{"compound": "Ir_6 on O-terminated TiN(111), O filling every site of the next N layer", "system": "adsorbed without reacting with the surface", "method": "r2SCAN+rVV10", "remark": "this method missed its lab check; an idealized termination", "energy of the heaped or upright form less the flat-lying form [eV]": -2.18}